DFT results

formula; system; functional; remark; result
solid Fe2(C4H14NSi2)4 (C4H14NSi2 has SMILES C[SiH](C)[N-][SiH](C)C); molecular solid crystallizing in P-1, primitive cell containing 1 formula unit; r²SCAN-D4//rev-vdW-DF2; "the same calculation in rev-vdW-DF2 missed its lab check on differences between like compounds; melting and decomposition are ignored; this method overstates metal-organics' vapor pressures, on average over tenfold; the crystal's bond lengths may be wrong, to judge by measurements"; "log₁₀[p_vap(25 °C)/Pa] -5.5; log₁₀[p_vap(150 °C)/Pa] 1.9; log₁₀[p_vap(200 °C)/Pa] 3.8; log₁₀[p_vap(250 °C)/Pa] 5.3; sublimation temperature at 1 Torr vapor pressure 428 K"
solid Cr(C6H5Cl)(CO)3 (C6H5Cl has SMILES Clc1ccccc1); molecular crystal structure, sp. gr. P212121, primitive cell containing 4 f.u.; rev-vdW-DF2; "this method missed its lab check on differences between like compounds; melting and decomposition are ignored; this method overstates metal-organics' vapor pressures, on average over tenfold; this functional's sublimation energies depend on the pseudopotentials"; "log₁₀[p_vap(25 °C)/Pa] -1.6; log₁₀[p_vap(50 °C)/Pa] -0.2; log₁₀[p_vap(100 °C)/Pa] 1.9; log₁₀[p_vap(150 °C)/Pa] 3.6; sublimation temperature at 1 Torr vapor pressure 379 K"